Simulation summary

## tetragonal Zn₃BeTe₄ [I-42m]
hybrid DFT (HSE06) results
theoretical band gap: 2.79 eV

## triclinic Tl₂(HF₂)₂F [P-1]
DFT (r2SCAN) results
nearest neighbours (H–F): 1.13 Å
nearest neighbours (Tl–F): 2.09 Å

## Nd2W3O12 [C2/c]
DFT (r2SCAN) results
mean Bader charge (Nd): 2.35 e
mean Bader charge (W): 3.02 e
mean Bader charge (O): -1.15 e

## tetragonal CaHf₂Rh₃ [P4/mmm]
DFT (r2SCAN) results
interband ε2 (3 eV): 9.4
interband ε2 (5 eV): 12

## hexagonal Y₆CoGa₂ [P-62m]
DFT (r2SCAN) results
site moments (Co): -1.04 μB
site moments (Ga): -0.08 μB

## Y2RhGeSi [C2/m]
DFT (r2SCAN) results
colour CIELAB (L*): 72
colour CIELAB (a*): 2
colour CIELAB (b*): 0.00
colour CIELAB (C*): 2

## orthorhombic CoNi₅Ga₆ [Immm]
DFT (r2SCAN) results
resistivity times mean free path along worst axis: 14.8 ×10⁻¹⁶ Ω m²

## hexagonal DyPt₄In₄ [P6₃/mmc]
DFT (r2SCAN) results
states at the Fermi level: 0.36 per eV per atom

## orthorhombic Cs₂PdI₂Br₂ [Pmm2]
hybrid DFT (HSE06) results
theoretical band gap: 2.10 eV

## monoclinic Zn₃(TeO₃)₂Cl₂ [C2/m]
r2SCAN+rVV10 results
mean electron effective mass: 0.82 m_e

## orthorhombic Mg₅Au₂Bi₂ [Cmce]
DFT (r2SCAN) results
resistivity times mean free path along worst axis: 27.8 ×10⁻¹⁶ Ω m²

## rhombohedral Ca₄AgZn₃ [R-3m]
DFT (r2SCAN) results
colour CIELAB (L*): 74
colour CIELAB (a*): 2
colour CIELAB (b*): -2
colour CIELAB (C*): 3